DFT results

[HISS] one absorbed water molecule (undissociated or split into a hydroxyl pair) in amorphous InGaZnO4 prepared at a cooling rate of 270 K/ps, at a site beside a void where it rests at charge 0 as two hydroxyls, with O bonded to Ga at 1.97 Å, In at 2.31 Å, In at 2.33 Å, and O bonded to Ga at 1.94 Å, In at 2.22 Å (remark: a learned potential made the glass; not checked against measurements, and a related check on crystals missed; one site in one model): energy of two hydroxyls relative to the intact molecule = -0.50 eV